| Formula | Theory | Distance to the closest Os atom at the transition state for the easiest surface hop [Å] | Δz from the clean surface's topmost atom, at the saddle point of the hop with the lowest activation energy [Å] | Bader charge at the transition state for the most favourable hop [e] | Absolute value of the Hirshfeld-projected spin moment on the adatom, easiest-hop TS [μ_B] |
|---|---|---|---|---|---|
| lone Ni ad-atom on Os(0001) | r2SCAN+rVV10 | 2.33 | 1.85 | 0.10 | 0.00 |